Computed values

SrLa8Co4 [#87] by r2SCAN -> reflectance at 450 nm 55 %, reflectance at 550 nm 56 %, reflectance at 633 nm 57 %, reflectance at 650 nm 58 %
ZnPdScO4 [#15] by r2SCAN -> Bader partial charge averaged over Zn sites 1.35 e, Bader partial charge averaged over Pd sites 1.21 e, Bader partial charge averaged over Sc sites 2.09 e, Bader partial charge averaged over O sites -1.16 e
Ca3Cu2Zn7 [#166] by r2SCAN -> unscreened Drude plasma energy 5.04 eV, smallest principal value of unscreened ħω_p 4.83 eV, lowest-energy plasmon 11.81 eV, −ε′/ε″ (633 nm) 2.0, solar energy absorption of an opaque layer 22 %, light transmittance τv of a 10 nm layer 38 %
calcium hafnium oxide [#148] by r2SCAN + spin-orbit coupling -> r²SCAN energy gap with spin-orbit interaction 5.64 eV
NaAtO3 [#62] by r2SCAN shifted to the HSE06 gap -> long-wavelength index of refraction 2.08, clamped-ion dielectric permittivity ε(∞) 4.32, RI at 589 nm 2.14, long-wavelength Δn 0.184, Δn at 589 nm 0.207, Vd 24
beta-zirconium chloronitride by r2SCAN+rVV10 -> K/G 2.07, speed of sound (longitudinal) 4.48 km/s, transverse elastic wave velocity vt 2.43 km/s, average speed of sound 2.71 km/s, ΘD 312 K, κ_min 0.78 W/(m K)
Sr2AgSn3 [#69] by r2SCAN -> volume-normalised absorption cross-section of a small spherical particle in water over 400–700 nm 14 μm²/μm³, volume-normalised absorption cross-section of a small spherical particle in water over 700–1350 nm 5.1 μm²/μm³
YNbRh2Bi2 [#31] by r2SCAN -> distance between the nearest niobium and rhodium atoms 2.48 angstrom, distance between the nearest rhodium and bismuth atoms 2.68 angstrom, distance between the nearest yttrium and rhodium atoms 2.86 angstrom
La3AgAl3Ge2 [#189] by r2SCAN -> absolute value of the nuclear quadrupole coupling constant of germanium 67.0 MHz, highest-frequency Ge NQR line 11.2 MHz
Y4MgNi [#216] by r2SCAN -> formation energy from the elements -0.2 eV/atom
AcSAt [#166] by HSE06 -> computed band gap Eg 3.6 eV
Sr2ZnSnS5 [#36], 119Sn Mössbauer spectrum by r2SCAN -> Sn isomer shift δ (vs. CaSnO3 or SnO2) 1.18 mm/s, Sn Mössbauer ΔEQ 0.71 mm/s, principal component of the electric field gradient at the tin site -8.42 ×10²¹ V/m², quadrupole asymmetry parameter for tin 0.36
TlCd2InF8 [P2/m] by r2SCAN -> effective mass of electrons 0.77 m_e
Rb3PrTm2Se6 [C2/m] by r2SCAN+rVV10 -> Bader partial charge averaged over Rb sites 0.79 e, Bader partial charge averaged over Pr sites 1.90 e, Bader partial charge averaged over Tm sites 1.92 e, Bader partial charge averaged over Se sites -1.35 e
Pd3Pb [Pm-3m] by r2SCAN -> interband part of Im ε(ω) at a photon energy of 3 eV 12, interband part of Im ε(ω) at a photon energy of 5 eV 6.5
PdAg7 [Fm-3m] by r2SCAN -> reflectance at 450 nm 66 %, reflectance at 550 nm 74 %, reflectance at 633 nm 79 %, reflectance at 650 nm 80 %